Computed values

crystal & symmetry & theory & shortest distance between two atoms [Å] \\
\hline
In$_2$PSb & #11 & DFT-r2SCAN & 2.696 \\